hydroxylated α-cristobalite SiO₂(101) (single silanols, 4.9 OH/nm²), O atom (in ClH2NOV; bonded to V; accepting 2 H bonds from O) of the adsorbed product of the step O-VOCl2* + NH3 → O-VOCl(NH2)* + HCl (earlier: VOCl3 binds at O-H and loses Cl as HCl), surface coverage 0.61 nm⁻²; r2SCAN ΔSCF on r2SCAN+rVV10 geometries (remark: its lab check passed, but had no case like this; the product may have lower forms); core-level O 1s binding energy (from the vacuum level of the adsorbate-free surface, calibrated to one measured line) 537.33 eV; core-level O 1s binding-energy shift (relative to the substrate's own line) -0.64 eV; initial-state part of the O 1s shift (relative to the substrate's own line) 0.71 eV; final-state (screening) part of the O 1s shift (relative to the substrate's own line) -1.35 eV
hydroxylated h-La₂O₃(0001) with 10.0 OH nm⁻², surface O atom (bonded to H and 3 La; 0.3 Å below the adsorbate-free surface's top heavy atom) beside the adsorbed product of the step O-H* + TaCl5 → O-TaCl4* + HCl, surface coverage 0.83 nm⁻²; r2SCAN ΔSCF on r2SCAN+rVV10 geometries (remark: its lab check passed, but had no case like this; one of several forms of this termination; the surface is metastable, as it has a lower form; the product may have lower forms; a little less sure, as it converged slowly); core-level O 1s binding energy (from the vacuum level of the adsorbate-free surface, calibrated to one measured line) 534.18 eV
bare Ru(0001), O atom (in CO; bonded to C) of the adsorbed product of the step W(CO)6 → W(CO)5* + CO*, coverage 0.99 per nm²; PBEsol ΔSCF on r2SCAN+rVV10 geometries (remark: its lab check passed, but had no case like this; the product may have lower forms); core-level O 1s binding energy (from the Fermi level, calibrated to one measured line) 531.76 eV
clean TiN(100), O atom (bonded to S, and to Ti of the surface; one of 2 alike) of intact adsorbed SO2, surface coverage 0.86 nm⁻²; RPBE ΔSCF on r2SCAN+rVV10 geometries (remark: its lab check passed, but had no case like this); core-level O 1s binding energy (from the Fermi level, calibrated to one measured line) 530.83 eV
amorphous HfO₂ surface at a coverage of 6.7 OH per nm², surface O atom (bonded to H and Hf, and to Hf of the adsorbate; accepting an H bond from O, donating an H bond to O; 2.5 Å below the adsorbate-free surface's top heavy atom; one of 2 alike) beside the adsorbed product of the step O-H* + O-Hf(NMe2)3* → (O)2Hf(NMe2)2* + HNMe2 (earlier: Hf(NMe2)4 binds at O-H and loses NMe2 as HNMe2), surface coverage 0.84 nm⁻²; HSE06 ΔSCF on r2SCAN+rVV10 geometries (remark: its lab check passed, but had no case like this; one small patch, and a learned potential made the glass; the product may have lower forms); core-level O 1s binding energy (from the vacuum level of the adsorbate-free surface, calibrated to one measured line) 535.89 eV; core-level O 1s binding-energy shift (relative to the substrate's own line) 1.54 eV
α-Al₂O₃ (0001) (hydroxylated, bridging OH: 15.3 nm⁻²), surface O atom (bonded to H and 2 Al, and to Al of the adsorbate; level with the adsorbate-free surface's top heavy atom; one of 2 alike) beside the adsorbed product of the step O-H* + Al(OiPr)3 → O-Al(OiPr)2* + iPrOH, surface coverage 0.73 nm⁻²; r2SCAN ΔSCF on r2SCAN+rVV10 geometries (remark: its lab check passed, but had no case like this; the product may have lower forms); core-level O 1s binding energy (from the vacuum level of the adsorbate-free surface, calibrated to one measured line) 536.31 eV; core-level O 1s binding-energy shift (relative to the substrate's own line) 2.07 eV; initial-state part of the O 1s shift (relative to the substrate's own line) 1.45 eV; final-state (screening) part of the O 1s shift (relative to the substrate's own line) 0.62 eV
anatase TiO₂(001) hydroxylated to 4.7 terminal OH groups/nm², surface O atom (bonded to Ti, and to Ti of the adsorbate; 0.4 Å above the adsorbate-free surface's top heavy atom) beside the adsorbed product of the step O-TiCl3* + H2O → O-TiCl2(OH)* + HCl (earlier: TiCl4 binds at O-H and loses Cl as HCl), surface coverage 0.78 nm⁻²; HSE06 ΔSCF on r2SCAN+rVV10 geometries (remark: its lab check passed, but had no case like this; the real surface's full reconstruction is left out; the product may have lower forms); core-level O 1s binding energy (from the vacuum level of the adsorbate-free surface, calibrated to one measured line) 535.83 eV; core-level O 1s binding-energy shift (relative to the substrate's own line) 0.07 eV
hydroxylated wurtzite ZnO(0001), with 5.6 bridging OH per nm², surface O atom (bonded to 2 Zn, and to Ga of the adsorbate; 0.2 Å above the adsorbate-free surface's top heavy atom) beside the adsorbed product of the step O-GaMe2* + H2O → O-GaMe(OH)* + CH4 (earlier: GaMe3 binds at O-H and loses Me as CH4), coverage 0.92 per nm²; r2SCAN ΔSCF on r2SCAN+rVV10 geometries (remark: its lab check passed, but had no case like this; the slab has an unscreened polarization field; the slab's own field lowers the top's lines by roughly 0.2 eV against the substrate's; the product may have lower forms); core-level O 1s binding energy (from the vacuum level of the adsorbate-free surface, calibrated to one measured line) 532.56 eV; core-level O 1s binding-energy shift (relative to the substrate's own line) -0.72 eV; initial-state part of the O 1s shift (relative to the substrate's own line) -0.93 eV
bare (0001) face of beta-Si₃N₄, O atom (in C5MoO5; bonded to C, and to Si of the surface; O-C 1.27 Å, O-surface Si 1.84 Å) of reacted Mo(CO)6 (split into C5MoO5 (on N and Si) and CO (on N and Si)), surface coverage 0.67 nm⁻²; HSE06 ΔSCF on r2SCAN+rVV10 geometries (remark: its lab check passed, but had no case like this; the surface is metastable, as it has a lower form; other products may be lower); core-level O 1s binding energy (from the vacuum level of the adsorbate-free surface, calibrated to one measured line) 538.33 eV
amorphous InGaZnO4 with 6.9 OH per nm², surface O atom (bonded to Ga, and to Zr of the adsorbate; 0.4 Å below the adsorbate-free surface's top heavy atom) beside the adsorbed product of the step O-H* + O-Zr(NEtMe)3* → (O)2Zr(NEtMe)2* + HNEtMe (earlier: Zr(NEtMe)4 binds at O-H and loses NEtMe as HNEtMe), coverage 0.86 per nm²; PBEsol ΔSCF on r2SCAN+rVV10 geometries (remark: its lab check passed, but had no case like this; one small patch, and a learned potential made the glass; the surface is metastable, as it has a lower form; the product may have lower forms); core-level O 1s binding energy (from the vacuum level of the adsorbate-free surface, calibrated to one measured line) 534.58 eV; core-level O 1s binding-energy shift (relative to the substrate's own line) -0.07 eV
hydroxylated monoclinic ZrO2(-111), with 4.5 bridging OH per nm², surface O atom (bonded to H and Zr, and to Mg of the adsorbate; 0.5 Å above the adsorbate-free surface's top heavy atom) beside intact adsorbed MgCp2, coverage 0.75 per nm²; PBEsol ΔSCF on r2SCAN+rVV10 geometries (remark: its lab check passed, but had no case like this; partly dissociated, with a bond stretched by over 18%; a bond of the surface opens); core-level O 1s binding energy (from the vacuum level of the adsorbate-free surface, calibrated to one measured line) 536.13 eV; core-level O 1s binding-energy shift (relative to the substrate's own line) 1.30 eV
pristine Ta(110), O atom (in CO; bonded to C, and to 2 Ta of the surface) of reacted W(CO)6 (split into C5O5W (on Ta) and CO (on Ta)), surface coverage 0.81 nm⁻²; PBEsol ΔSCF on r2SCAN+rVV10 geometries (remark: its lab check passed, but had no case like this; other products may be lower); core-level O 1s binding energy (from the Fermi level, calibrated to one measured line) 531.87 eV
(NH₂ + H)/Si(100)-(2×1) (one pair per dimer, all NH₂ on one side of the row), O atom (in C5H2F6O2; bonded to H and C; accepting an H bond from N, donating an H bond to O) of reacted hexafluoroacetylacetone (enol) (inserted into a surface Si-Si bond), surface coverage 0.85 nm⁻²; r2SCAN ΔSCF on r2SCAN+rVV10 geometries (remark: its lab check passed, but had no case like this; other products may be lower); core-level O 1s binding energy (from the vacuum level of the adsorbate-free surface, calibrated to one measured line) 537.91 eV
hydroxylated β-Ga₂O₃(010) surface with 5.8 terminal and 5.8 bridging OH groups per nm², surface O atom (bonded to H and Ga, and to Ga of the adsorbate; donating an H bond to O; 0.5 Å below the adsorbate-free surface's top heavy atom; one of 2 alike) beside the adsorbed product of the step O-H* + O-GaEt2* → (O)2GaEt* + C2H6 (earlier: GaEt3 binds at O-H and loses Et as C2H6), surface coverage 0.73 nm⁻²; HSE06 ΔSCF on r2SCAN+rVV10 geometries (remark: its lab check passed, but had no case like this; the product may have lower forms); core-level O 1s binding energy (from the vacuum level of the adsorbate-free surface, calibrated to one measured line) 536.37 eV; core-level O 1s binding-energy shift (relative to the substrate's own line) 0.62 eV